Simulation summary

Within r2SCAN+rVV10, the etch step (*O)3SiCl + HF(g) → (*O)2SiClF + *OH (HF breaking the Si-O back bond) on α-cristobalite SiO2(101) with 4.9 single silanols per nm² (1.63 nm² cell) (remark: charges from the smooth valence density) is found to have a transition-state Bader charge summed over all atoms of the incoming gas of -0.10 e and a net charge of the gas-derived atoms from Bader analysis of the adsorbed product state of -0.16 e.